| compound | symmetry | theory | result |
|---|---|---|---|
| Ca2AgSbO6 | No. 11 | DFT (r2SCAN) | strongest infrared line 612 cm-1; strongest infrared line's intensity 1016 km/mol; total infrared intensity 7240 km/mol; highest polar longitudinal frequency 707 cm-1 |
| K3V(O2)4 | No. 121 | hybrid DFT (HSE06) | electronic permittivity 2.70; refractive index 1.64; birefringence 0.026; reflectance below the gap 0.059; electronic polarisability 14.7 Å³ per formula unit |